First-principles data

## a-Si2N2O bearing 1.7 NH2, 3.4 OH and 3.4 NH per nm², recoil ejection of H from the surface, H recoil perpendicular to and away from the surface, site 1.06 Å below the outermost atom, 1 H–O surface bond, cell area 1.18 nm², 0 K
r2SCAN molecular dynamics results
remark: not checked against measurements; a weaker kick sends it skimming sideways, and might free it in the end; a learned potential made the glass; from the kinematics of one elastic head-on hit from behind, so not a sputtering threshold
minimum incident He ion energy to reach the recoil threshold: 11.2 eV
minimum incident Ne ion energy to reach the recoil threshold: 39.6 eV
minimum incident Ar ion energy to reach the recoil threshold: 74.7 eV
minimum incident Kr ion energy to reach the recoil threshold: 153 eV
minimum incident Xe ion energy to reach the recoil threshold: 237 eV
knock-on threshold (incident electron energy): 3.29 keV